First-principles data

Formula; Symmetry; System; expt.; Theory; Remark; Formation energy per atom [eV atom⁻¹]
Pt3SiGe; Cmcm; -; -; r2SCAN; doubtful: it includes the strain energy of another functional's geometry; -0.57
rhombohedral BiScSe₂Te; R3m, rhombohedral; freestanding sheet, 1 monolayer; -; PBE+D3(BJ); -; -0.79
4H-SnS2; P63mc; -; SnS2 (P-3m1): formation enthalpy -40 kcal/mol (298 K); LDA; doubtful: it includes the strain energy of another functional's geometry; -0.50
theta-alumina; -; -; Al2O3 (α, R-3c): formation enthalpy -1675.7 kJ/mol; r2SCAN; doubtful: it includes the strain energy of another functional's geometry; -3.25
chalcopyrite silver aluminum selenide; -; -; -; WC; doubtful: it includes the strain energy of another functional's geometry; -0.58
alpha-MnTe; P63/mmc; -; formation enthalpy -108.7 kJ/mol (298 K); PBE; not the ground state; -0.09
ScGa3O6; R-3; -; -; PBEsol; -; -2.26
orthorhombic ordered AlP₀.₂As₀.₈; Imm2, orthorhombic; -; -; PET-OMat-S (machine-learned potential); -; -0.51
monoclinic ordered Sc₀.₅Ga₀.₅N; C2, monoclinic; -; -; PBE; -; -0.90
monoclinic ordered Al₀.₈₇₅Ga₀.₁₂₅Te₀.₃₇₅Se₀.₃₇₅S₀.₂₅; Pm, monoclinic; -; -; PET-OMAD-S+D3(BJ) (machine-learned potential); -; -0.49
monoclinic ordered Zr₀.₂₅Ti₀.₇₅N; C2/m, monoclinic; -; -; MACE-MPA-0 (machine-learned potential); -; -1.73
Na3Li5O4; P-43m; -; -; PBEsol; -; -1.52
HfO2; P42/nmc; -; HfO2 (monoclinic, P21/c): formation enthalpy -1140 kJ/mol (298 K); rVV10; doubtful: it includes the strain energy of another functional's geometry; -3.74
tetragonal ordered Hf₀.₅Ti₀.₅GeO₄; I-4, tetragonal; -; -; MACE-MPA-0+D3(BJ) (machine-learned potential); -; -2.64
Mg3Cd3Zn6Se11S; P31m; -; -; PET-MAD-S 1.6 (machine-learned potential); -; -0.98
monoclinic lanthanum yttrium oxide; C2/m, monoclinic; -; -; PBEsol; -; -3.56
tetragonal ordered Ba₃Hf₀.₅Ti₀.₅O₅; I-42m, tetragonal; -; -; PBE; -; -2.88
orthorhombic Fe₃NiAsP; Pmn2₁, orthorhombic; -; -; PBEsol; -; -0.38
3R-ZrCl2; R3m; -; ZrCl2 (phase not stated): formation enthalpy -502 kJ/mol, or -1.734 eV/atom (298.15 K); PET-OMat-S+D3(BJ) (machine-learned potential); -; -1.96
orthorhombic AuCuSn₈; C222, orthorhombic; -; -; PW91; doubtful: it includes the strain energy of another functional's geometry; 0.05
hexagonal YCd₂; P6/mmm, hexagonal; -; -; PBE; -; -0.35
hexagonal ordered Na₁.₅Li₁.₅Bi; P-6m2, hexagonal; -; -; PBE; -; -0.40
B20 PtAl; P2₁3, cubic; -; formation enthalpy -47.95 kcal/mol (298 K); PBE; -; -1.04
ScTaB4; Pmmm; -; -; r2SCAN; doubtful: it includes the strain energy of another functional's geometry; -0.94
cubic tantalum carbide; F-43m, cubic; -; TaC (Fm-3m): formation enthalpy -143.6 kJ/mol (298 K); r2SCAN+SOC; doubtful: it includes the strain energy of another functional's geometry; -0.25
triclinic ordered GaSb₀.₄P₀.₄As₀.₂; P1, triclinic; -; -; PET-OMat-S+D3(BJ) (machine-learned potential); -; -0.23
rhombohedral TiRh; R-3m, rhombohedral; -; TiRh (phase not stated): formation enthalpy -143 kJ/mol (calorimetry at 1400 K, high-temperature mixing calorimetry); vdW-DF-cx; doubtful: it includes the strain energy of another functional's geometry; -0.48
orthorhombic MoVS₄; Pmma, orthorhombic; -; -; PET-MAD-S 1.6 (machine-learned potential); doubtful: it includes the strain energy of another functional's geometry; -1.01
CuPt-ordered GaP₀.₅As₀.₅; -; -; -; PET-OMat-S (machine-learned potential); -; -0.37
monoclinic ordered ZrGe₀.₅Si₀.₅O₄; Pm, monoclinic; -; -; PBEsol; -; -2.78
LaSi; Cmcm; -; LaSi (Pnma): formation enthalpy -130 kJ/mol (298 K); SevenNet-l3i5 (machine-learned potential); -; -0.75
trigonal Mg₃Si₂GeN₆; P31m, trigonal; -; -; PET-OMAD-S (machine-learned potential); -; -0.81